Computed values

## Ge$_2$HfSi$_2$Ti$_3$ [Pm]
DFT-PBEsol results
V/N: 15.6 Å3/atom